{"formula": "Ca2GaGeAs", "sg": "P21/m", "case": "(010) surface, 8.3 Å film", "xc": "TM", "valence band maximum below the vacuum level [eV]": 3.72}
{"formula": "triclinic AgV2O6(100) surface", "sg": "P-1, triclinic", "case": "10.4 Å slab", "xc": "HSE06", "remark": "doubtful", "valence band maximum below the vacuum level [eV]": 7.72}
{"formula": "monoclinic Zr3Ca2O8(100) surface", "sg": "C2/m, monoclinic", "case": "15.7 Å slab", "xc": "HSE06", "valence band maximum below the vacuum level [eV]": 5.27}
{"formula": "rhombohedral Ga2InBAs4(11-20) surface", "sg": "R3m, rhombohedral", "case": "9.8 Å slab", "xc": "HSE03", "valence band maximum below the vacuum level [eV]": 4.98}